First-principles data

Task: estimate the r²SCAN on HSE06 geometries result for Sc on Hf's site next to Si on Hf's site in monoclinic HfO2 in P21/c (charge -2, spin 1/2, about C1 symmetry, nucleus: O with 1 Si at 1.68 Å and 2 Hf at 2.11 to 2.19 Å, 1.68 Å from the atom with the most spin).
Answer: quadrupole coupling eQVzz/h of ¹⁷O -3.10 MHz and net spin on the atom (in its Voronoi cell) 0.051 electrons

Task: estimate the PBEsol on HSE06 geometries result for a rhodium atom occupying a zirconium lattice site in monoclinic zirconium dioxide (charge +2, spin 3/2, about C1 symmetry, nucleus: O with 3 Zr at 2.06 to 2.14 Å, 5.25 Å from the atom with the most spin) (remark: a lower, rearranged state exists; the sign means little, as η is near 1).
Answer: quadrupole coupling eQVzz/h of ¹⁷O -0.52 MHz